Simulation summary

crystal  space group  case  theory  BEEF-vdW adsorption energy of SH [eV]
trigonal RuIr2  P-3m1  (0001) face, slab: large  BEEF-vdW, on RPBE's structures  -1.15